DFT results

With r2SCAN with HSE06 band edges + a hydrogenic model with r2SCAN's band mass, we obtain for an Ag_i center in zinc-blende GeSi (remark: a lower state may be missing; less sure for a partly filled d or f shell) an E(+1/0) - E_VBM of 1.07 eV and an E_CBM - E(+1/0) of 0.02 eV.

Calculations on perovskite SrZrO3 ((111) film at +2% biaxial strain, space group P21/c, pseudocubic axes a ≤ b ≤ c, single domain at 0 K and fixed strain) with r2SCAN+rVV10 with PBEsol's Born charges and ε∞ (remark: not checked against measurements) yield a directionally averaged static relative permittivity εr of 39.7, a static k value in the film thickness direction of 35.2, a zero-frequency relative permittivity along a of 38.0, a b-axis static k value of 38.0 and a static dielectric constant along c of 43.2.

Calculations on the reaction Mo(CO)(NO)* → Mo(NO)* + CO* on Mo(110) with harmonic transition-state theory on optB88-vdW//rev-vdW-DF2 (remark: the same calculation in rev-vdW-DF2 missed its lab check on barriers) yield a log10(k1/s⁻¹), forward step, T = 200 °C of -0.4, a log10(k1/s⁻¹), forward step, T = 300 °C of 1.9 and a log10(k1/s⁻¹), forward step, T = 400 °C of 3.5.

Calculations on an O atom (bonded to 2 Si at 1.60 Å with an angle of 163°; 5.5 Å from the defect's centre; 3.6 Å into the amorphous SiO2 from the interface) at interstitial H (charge +1; 4.8 Å into the amorphous SiO2 from the interface) in a stack of SiO2/Si(001) stack (structure 3) with PBEsol ΔSCF on HSE06 geometries (remark: atoms' shifts narrowly missed their lab check; one small model of the interface) yield a ΔEB(O 1s) referenced to the average line position inside the a-SiO2 layer without the defect of 0.47 eV, an initial-state part of ΔEB(O 1s) w.r.t. the mean EB of interior sites in amorphous SiO2 with the defect absent of 0.50 eV and a screening contribution to the O 1s binding-energy shift with respect to the average inside the a-SiO2 without the defect of -0.03 eV.

With DFT (LDA), we obtain for antipolar orthorhombic (Pbca) ZrO2 doped with 6.25 cat.% Ge (in-plane lattice fixed to the polar phase's (111) plane at +2% biaxial strain, most stable orientation of this phase, one Zr30Ge2O64 special quasirandom structure) (remark: not checked against measurements; the polar phase is strongly distorted) a relative energy with respect to the ferroelectric Pca2_1 film of 32.1 meV per formula unit.

Calculations on SiHI* dissociation to SiH* and I* on Mo/Si-terminated t-MoSi2(110) with rev-vdW-DF2 (remark: not checked against measurements) yield a reaction energy E_rxn, non-interacting separate adsorbates of -0.47 eV.

With LAK, we obtain for LiBaGe2 in Pnma, orthorhombic (relaxed using the r2SCAN functional, b the shortest axis and c the longest) a G/A (ballistic) across (111) of 0.215 ×10¹⁵ S/m².

Calculations on the band of the Hf-O stretch of OH bonded to Hf (one mode per cell) at the reacting site after the step Hf-O-H* + SiH3(NiPr2) → Hf-O-SiH3* + HNiPr2 (earlier: HfCl4 binds at O-H and loses Cl as HCl, then H2O replaces the grafted group's Cl with OH, releasing HCl (three times)) on OH-terminated α-cristobalite SiO2(101) with 4.9 single Si-OH groups per nm² (lateral cell size 1.6 nm²) with r2SCAN+rVV10 (remark: not checked against measurements; the product may have lower forms; less sure, as it couples to atoms that were held) yield an IIR per cell (E ⊥ surface) of 1.3 km/mol.

Calculations on the reaction N-H* + Hf(NMe2)4 → N-Hf(NMe2)3* + HNMe2 (Hf(NMe2)4 = tetrakis(dimethylamido)hafnium) at a full inhibitor layer of 2,2,6,6-tetramethyl-3,5-heptanedione (enol) (bound by Hthd + NH2* → C11H19O2* + NH3; 1.7 per nm²), less one molecule per cell, on non-crystalline Si3N4 with 4.3 surface NH2 and 4.3 surface NH per square nanometer (lateral cell area: 1.16 nm²) with r2SCAN+rVV10 (remark: not checked against measurements; its edge-sharing tetrahedra may be unusually reactive; one patch of a glass that a learned potential made; the reference layer relaxed to a lower form; the slab has a lower form) yield a transition-state energy relative to the separated reactants of -0.02 eV, an ETS − EIS, with the adsorbed state as initial state (IS) of 1.03 eV, a shift of the transition-state energy by the inhibitor, inhibited less uninhibited surface, each at its best site of 0.89 eV, an energy change of reaction from isolated reactants to adsorbed products of -0.93 eV and an energy of the separated products relative to the separated reactants of -0.40 eV.

Calculations on the reaction Zn(tfac)* + F* → Zn vacancy + ZnF(tfac)(g) (tfac = trifluoroacetylacetonate) at a top Zn atom (originally bonded to 4 F and 1 O) on fluorinated wurtzite ZnO(10-10) with 11.9 F/nm² (lateral cell area of 1.34 nm²) with HSE06-D3(BJ)//r2SCAN+rVV10 (remark: not checked against measurements; the surface is metastable, as it has a lower form) yield an energy change on desorption of the etch product of 2.38 eV.

Calculations on SiH2Cl2(ads) on freestanding ML-MoS2 (undissociated, 0.72 molecules/nm²) with HSE06-D3//r2SCAN+rVV10 (remark: not checked against measurements) yield an E_ads (negative for stable adsorption) of -0.52 eV.

Calculations on 6-atom Rh cluster on the Rh(111) surface (without surface reaction) with r2SCAN+rVV10 (remark: this method missed its lab check; the program warned about an electronic state; the slab's magnetism may be an artefact; its magnetic state differs between methods) yield an energy of the heaped or upright form less the flat-lying form of 1.04 eV.

With DFT (PBEsol), we obtain for a 3-atom Au cluster on Cu(100) (lowest form found, unreacted with the surface) (remark: the same calculation in r2SCAN+rVV10 missed its lab check) an energy gain per atom on clustering of isolated adatoms (positive if clustering is favourable) of 0.15 eV, a reaction energy for cluster(N) → cluster(N−1) + isolated adatom, all adsorbed of 0.27 eV, an energy per atom relative to the bulk metal of -0.07 eV and an Eb/n relative to isolated gas-phase atoms (positive = bound) of 3.80 eV.

With DFT (r2SCAN), we obtain for vacancy-assisted Rh migration in CuAl2 in I4/mcm, tetragonal (at an Al lattice site with a paired Al vacancy, rich limits bounded by the pure elements or by spontaneously forming vacancies, no competing compounds included) (remark: this method missed its lab check; diffusion in real samples may be far faster) a diffusion activation energy at the equilibrium vacancy concentration under Cu-rich conditions of 1.96 eV and a diffusion activation energy at the equilibrium vacancy concentration under Al-rich conditions of 2.20 eV.

Calculations on the reaction Al(CH3CH(CH2)CH3)2* → Al(CH3CH(CH2)CH3)* + CH3CH(CH2)CH3* on Al-terminated RuAl(100) with r2SCAN+rVV10//rev-vdW-DF2 (remark: the same calculation in rev-vdW-DF2 missed its lab check) yield an intrinsic activation energy of the surface step, from the adsorbed reactant of 0.89 eV.

Calculations on an inhibitor layer of acetylacetone (enol) (bound by Hacac + OH* → C5H7O2* + H2O) on amorphous TiO2 with 4.1 OH per nm² (1.46 nm² cell) with rev-vdW-DF2//r2SCAN+rVV10 (remark: r2SCAN+rVV10 missed its lab check on layers' densities and losses; one patch of a glass that a learned potential made; sensitive to the site) yield a reaction energy per added molecule from 0 to 0.7 per nm² of -0.87 eV, a reaction energy per added molecule from 0.7 to 1.4 per nm² of -0.53 eV, a reaction energy per added molecule from 1.4 to 2 per nm² of 0.02 eV and a reaction energy per added molecule from 2 to 2.7 per nm² of 0.15 eV.

With r2SCAN + harmonic transition-state theory, we obtain for V_O defect in the interface region of a-HfO2 on a-In3GaZn2O8 (1.4 Å into the amorphous HfO2 from interface 2, total charge 0, reaction: the O vacancy + H2 → 2 H on its cations) (remark: one path at one site in one model; the H2 is bound to the site; the start is hardly a minimum; only H's modes are counted, with one too many at the saddle; no tunnelling; not checked against measurements) a forward kinetic isotope effect, kH/kD, at 125 °C of 1.4 and a forward kinetic isotope effect, kH/kD, at 400 °C of 1.2.

With HSE06 on r2SCAN+rVV10 geometries, we obtain for an unsupported (001) nanosheet comprising 6 cationic layers of m-ZrO2 (P21/c) (after adsorption of 2 H2O per 27 Å² on each of the two surfaces) (remark: not checked against measurements; sensitive to the arrangement of H; the k-mesh can miss a band edge) a mean electron affinity χ of the two faces, referenced to the bulk conduction band minimum of 1.87 eV.

Calculations on an O atom (bonded to 1 In, 1 Ga and 1 Zn; 3.70 Å from the defect) at an O vacancy holding two H (charge +2; as one H on metal and a hydroxyl; the missing O was bonded to 3 Zn; nearest metals Zn at 1.8 Å, Zn at 2.2 Å, Zn at 2.5 Å, Zn at 3.2 Å and In at 3.7 Å) in amorphous InGaZnO4 (cooled at 270 K/ps) with LAK on r2SCAN geometries (remark: such values missed their lab check; a learned potential made the glass) yield an oxygen-17 quadrupolar coupling C_Q of 4.48 MHz.

Calculations on single-layer GaSe topped by a parallel ZrS2 monolayer that slides to take the stacking sequence from AbbA BcA to AbbA CaB (atomic planes listed from the bottom, A/B/C for anions, layers strained to share one in-plane unit cell) with optB86b-vdW (remark: not checked against measurements; sensitive to the choice of valence shells) yield an interlayer binding energy (in AbbA BcA stacking) of 20.36 meV/Å², a sliding barrier (out of AbbA BcA stacking) of 20.78 meV per unit cell, a sliding barrier per area (out of AbbA BcA stacking) of 1.741 meV/Å², a sliding barrier (out of AbbA CaB stacking) of 6.14 meV per unit cell and a peak interlayer shear stress (out of AbbA BcA stacking) of 347 MPa.

Calculations on an Mo atom dissolved interstitially in amorphous SiBCN with 8% H content (+1 charge state, Fermi level at the middle of the gap, averaged over supercells using the most stable site in each) with r2SCAN+rVV10 on r2SCAN geometries (remark: not checked against measurements; the glass is a bond-switching model; the guest binds to a flaw of the glass in some cells; the glass settled further in some cells) yield an E_sol vs. bulk Mo of 1.00 eV and a solution energy (atomic Mo reference) of -4.99 eV.

Calculations on a nearest-neighbor H_i–C_O pair in monoclinic HfO2 (O site surrounded by 3 Hf atoms averaging 2.08 Å away, m_tot(q = +3) = 0 μB, m_tot(q = +2) = 1 μB, q = +3 not in its ground-state configuration) with DD-r2SCAN (remark: it has rearranged away from the named sites; one charge is never the lowest (negative U); one vibration describes it poorly; from an extrapolated curve; such values missed their lab check) yield a Huang–Rhys factor in charge state +2, starting from the geometry of charge state +3 of 100.

With r2SCAN+rVV10, we obtain for the reaction Si-O + HCl → Si-Cl + H-O of one molecule with one Si-O bond in Si27C18O45H54 supercell representing low-k OSG (SiCOH) with 2 terminal methyls per 3 Si (at one 1.64 Å bond picked for a low product, with the attacked Si bonded to 3 O and 1 C, and the leaving O to 2 Si at an angle of 140° to the bond, at the transition state) (remark: the glass is a bond-switching model) a net atomic charge on the attacked Si (Bader) of 3.05 e, a Bader charge on the leaving O atom of -1.52 e, a net Bader charge on the reacting molecule's Cl of -0.75 e and a q_Bader(transferred H) of 0.66 e.

With RPBE//r2SCAN+rVV10, we obtain for the etch step (*Ge)GeCl3 + H(g) → *Ge• + GeHCl3(g) (H• breaking the last Ge-Ge back bond; once the site has reacted with 2 Cl2) on Ge(100) 2×1 with both atoms of every dimer bearing one Cl (lateral cell area of 1.28 nm²) (remark: r2SCAN+rVV10 missed its lab check on barriers; includes the strain of a crowded layer; semilocal DFT tends to lower or remove radicals' barriers) a forward activation barrier starting from the adsorbed reactant of 0.33 eV, a transition-state energy relative to the separated reactants of 0.41 eV, an Ea,rev (from the adsorbed products) of 4.71 eV and an overall energy barrier, desorption included (largest energy rise from any state to any later state) of 0.41 eV.